First-principles data

monoclinic C5H3CoN8NaO2 (C2/c, No. 15) / r²SCAN+rVV10 / average partial charge on sodium by Bader partitioning: 0.89 e / average partial charge on cobalt by Bader partitioning: 1.33 e / average partial charge on carbon by Bader partitioning: 0.80 e / average partial charge on oxygen by Bader partitioning: -1.28 e / average partial charge on nitrogen by Bader partitioning: -0.50 e / average partial charge on hydrogen by Bader partitioning: 0.12 e
monoclinic PdMg2H4 (C2/c, No. 15) / r2SCAN / average partial charge on magnesium by Bader partitioning: 1.66 e / average partial charge on palladium by Bader partitioning: -1.01 e / average partial charge on hydrogen by Bader partitioning: -0.58 e
Sc12Ni5In (Immm) / r2SCAN / average partial charge on scandium by Bader partitioning: 1.14 e / average partial charge on nickel by Bader partitioning: -2.21 e / average partial charge on indium by Bader partitioning: -2.64 e
monoclinic Sc6As3PS2 (C2/m, No. 12) / r2SCAN / average partial charge on scandium by Bader partitioning: 1.68 e / average partial charge on arsenic by Bader partitioning: -1.73 e / average partial charge on phosphorus by Bader partitioning: -1.85 e / average partial charge on sulfur by Bader partitioning: -1.51 e
hexagonal PtTa4Zr9 (P6_3/mmc, No. 194) / r2SCAN / average partial charge on zirconium by Bader partitioning: 0.80 e / average partial charge on tantalum by Bader partitioning: -1.18 e / average partial charge on platinum by Bader partitioning: -2.51 e
Sc2Co4Ga3 (C2/m) / r2SCAN / average partial charge on scandium by Bader partitioning: 1.46 e / average partial charge on cobalt by Bader partitioning: -0.56 e / average partial charge on gallium by Bader partitioning: -0.22 e
tetragonal AlGa3In4Ba2 (P-4m2, No. 115) / r2SCAN / average partial charge on barium by Bader partitioning: 1.24 e / average partial charge on indium by Bader partitioning: -0.36 e / average partial charge on gallium by Bader partitioning: -0.45 e / average partial charge on aluminum by Bader partitioning: 0.33 e
Ba(BrO3)2 (Fdd2) / r2SCAN / average partial charge on barium by Bader partitioning: 1.72 e / average partial charge on bromine by Bader partitioning: 2.14 e / average partial charge on oxygen by Bader partitioning: -1.00 e